Computed values

Calculations on CdHgS2 (P3m1) (at 4 GPa) with PBEsol yield a dilatation ΔV/V of -5.561 %.
Calculations on CsCl-type TiFe (same cell size and shape as TiRe) with LDA yield a net magnetization of 0.00 Bohr magnetons per atom.